Simulation summary

Q: What does r2SCAN meta-GGA give for La<sub>2</sub>Pd<sub>5</sub>Au<sub>12</sub> in R-3m?
A: The electron occupation of the 5d subshell per lanthanum atom is 1.9, the centre of gravity of the occupied La 5d states with respect to the Fermi energy is -3.44 eV, the electron occupation of the 4f subshell per lanthanum atom is 0.2, the centre of gravity of the occupied La 4f states with respect to the Fermi energy is -2.51 eV, the electron occupation of the 4d subshell per palladium atom is 9.4 and the centre of gravity of the occupied Pd 4d states with respect to the Fermi energy is -2.47 eV.

Q: What does r2SCAN meta-GGA give for ScHf2Ir3 in P4/mmm?
A: The electron occupation of the 3d subshell per scandium atom is 1.8, the centre of gravity of the occupied Sc 3d states with respect to the Fermi energy is -3.12 eV, the electron occupation of the 5d subshell per hafnium atom is 3.0, the centre of gravity of the occupied Hf 5d states with respect to the Fermi energy is -3.74 eV, the electron occupation of the 5d subshell per iridium atom is 8.0 and the centre of gravity of the occupied Ir 5d states with respect to the Fermi energy is -3.56 eV.

Task: estimate the r2SCAN meta-GGA result for La<sub>4</sub>RuAg<sub>2</sub> in C2/m.
Answer: electron occupation of the 5d subshell per lanthanum atom 2.2, centre of gravity of the occupied La 5d states with respect to the Fermi energy -1.56 eV, electron occupation of the 4f subshell per lanthanum atom 0.2, centre of gravity of the occupied La 4f states with respect to the Fermi energy -1.59 eV, electron occupation of the 4d subshell per ruthenium atom 7.4 and centre of gravity of the occupied Ru 4d states with respect to the Fermi energy -2.08 eV

Task: estimate the r2SCAN meta-GGA result for CaGaSn<sub>2</sub> in P4/mmm.
Answer: electron occupation of the 4s subshell per gallium atom 1.6, centre of gravity of the occupied Ga 4s states with respect to the Fermi energy -5.20 eV, electron occupation of the 4p subshell per gallium atom 2.0, centre of gravity of the occupied Ga 4p states with respect to the Fermi energy -2.95 eV, electron occupation of the 5s subshell per tin atom 1.6 and centre of gravity of the occupied Sn 5s states with respect to the Fermi energy -6.96 eV

Q: What does r2SCAN meta-GGA give for La<sub>6</sub>Mg<sub>5</sub>Ga in Cmmm?
A: The electron occupation of the 4p subshell per gallium atom is 2.2 and the centre of gravity of the occupied Ga 4p states with respect to the Fermi energy is -1.35 eV.

Q: What does r²SCAN+rVV10 give for C<sub>6</sub>H<sub>5</sub>CuN<sub>4</sub>O<sub>2</sub>S in P2<sub>1</sub>/c?
A: The electron occupation of the 3d subshell per copper atom is 9.7, the mean energy of the filled copper 3d states measured from the valence band edge is -1.45 eV, the electron occupation of the 2p subshell per carbon atom is 2.4, the mean energy of the filled carbon 2p states measured from the valence band edge is -6.24 eV, the electron occupation of the 2p subshell per oxygen atom is 4.4 and the mean energy of the filled oxygen 2p states measured from the valence band edge is -4.81 eV.

Task: estimate the r²SCAN+U result for Cu3CoO6 in Cmmm.
Answer: electron occupation of the 3d subshell per copper atom 9.0, centre of gravity of the occupied Cu 3d states with respect to the Fermi energy -3.72 eV, electron occupation of the 3d subshell per cobalt atom 7.0, centre of gravity of the occupied Co 3d states with respect to the Fermi energy -3.54 eV, electron occupation of the 2p subshell per oxygen atom 5.0 and centre of gravity of the occupied O 2p states with respect to the Fermi energy -3.68 eV

Q: What does r2SCAN meta-GGA give for Zr<sub>3</sub>Fe<sub>8</sub>In in R3m?
A: The electron occupation of the 5p subshell per indium atom is 2.7 and the centre of gravity of the occupied In 5p states with respect to the Fermi energy is -3.25 eV.

Q: What does r2SCAN meta-GGA give for Gd<sub>3</sub>PuB<sub>24</sub> in P4/mmm?
A: The electron occupation of the 5f subshell per plutonium atom is 5.6, the centre of gravity of the occupied Pu 5f states with respect to the Fermi energy is -0.82 eV, the electron occupation of the 2p subshell per boron atom is 2.5 and the centre of gravity of the occupied B 2p states with respect to the Fermi energy is -6.04 eV.

Q: What does r2SCAN meta-GGA give for La<sub>3</sub>RhZn in Fmmm?
A: The electron occupation of the 3d subshell per zinc atom is 9.9 and the centre of gravity of the occupied Zn 3d states with respect to the Fermi energy is -7.07 eV.

Task: estimate the r2SCAN meta-GGA result for NbPd<sub>6</sub>Sb in P4/mmm.
Answer: electron occupation of the 4d subshell per niobium atom 3.9, centre of gravity of the occupied Nb 4d states with respect to the Fermi energy -3.50 eV, electron occupation of the 4d subshell per palladium atom 9.3, centre of gravity of the occupied Pd 4d states with respect to the Fermi energy -3.40 eV, electron occupation of the 5s subshell per antimony atom 1.6 and centre of gravity of the occupied Sb 5s states with respect to the Fermi energy -10.06 eV

Task: estimate the r²SCAN+rVV10 result for MgInBi in F-43m.
Answer: electron occupation of the 5s subshell per indium atom 1.7, centre of gravity of the occupied In 5s states with respect to the Fermi energy -4.86 eV, electron occupation of the 5p subshell per indium atom 1.9, electron occupation of the 6s subshell per bismuth atom 1.8, centre of gravity of the occupied Bi 6s states with respect to the Fermi energy -10.98 eV and electron occupation of the 6p subshell per bismuth atom 3.7